According to r2SCAN on r2SCAN+rVV10 geometries, a surface Mo atom (bonded to 10 Mo, and to O of the adsorbate; level with the adsorbate-free surface's top heavy atom) beside intact adsorbed MoO2Cl2 on bare Mo(110) (coverage 0.89 per nm²) (remark: partly dissociated, with a bond stretched by over 18%; at best metastable, as a reacted form is lower) has a Bader charge of Mo (ground state) of 0.26 e and a Bader charge of Mo (with the core hole, counting its charge) of -0.18 e.